Simulation summary

At the HISS level, tetragonal Ru4RhPt3 (P4mm) shows a density of electronic states g(E) within roughly 0.2 eV on either side of the Fermi level of 0.694 states/eV per atom.
According to HSE12s, tetragonal LaRhGa (P4/nmm) has a density of electronic states g(E) within roughly 0.2 eV on either side of the Fermi level of 0.637 states/eV per atom.